DFT results

Task: estimate the LAK on r²SCAN geometries result for a Zn atom (with a share of the trapped electrons; neighbours O at 1.95, 1.97 and 2.10 Å; nearest metal Zn at 2.37 Å; 2.16 Å from the defect) at interstitial H (charge -1; as a hydroxyl; nearest metals Zn at 2.0 Å, Zn at 2.2 Å, Zn at 2.6 Å, In at 2.6 Å and Zn at 2.7 Å) in amorphous InZnO_x (In/Zn = 1/3) (remark: such values missed their lab check; a learned potential made the glass; it may ionize in a larger cell; metals trap two of the electrons, and in HSE06 such forms are almost never as stable as charge +1; the sign means little, as η is near 1).
Answer: ⁶⁷Zn C_Q 14.7 MHz and quadrupolar asymmetry parameter ηQ 1

Task: estimate the LAK on r²SCAN geometries result for a Zn atom (bonded to 4 O; 3.19 Å from the defect) at an O vacancy holding two H (charge +2; as one H on metal and a hydroxyl; the missing O was bonded to 2 Ga and 2 Zn; nearest metals Ga at 1.8 Å, Ga at 1.9 Å, Zn at 2.6 Å, Zn at 3.4 Å and Zn at 3.6 Å) in reduced-density amorphous InGaZnO4 (ρ = 5.24 g cm⁻³) (remark: such values missed their lab check; a learned potential made the glass; includes a lasting rearrangement of the glass; the sign means little, as η is near 1).
Answer: ⁶⁷Zn C_Q -33.1 MHz

Q: What does r²SCAN with semicore states give for a Zn atom (bonded to 4 O at 1.94 to 2.07 Å) in a-InGaZnO (In:Ga:Zn = 5:1:6) (quenched, defect-free, sample ID 3) (remark: such values missed their lab check; a learned potential made the glass)?
A: The ⁶⁷Zn C_Q is 15.7 MHz.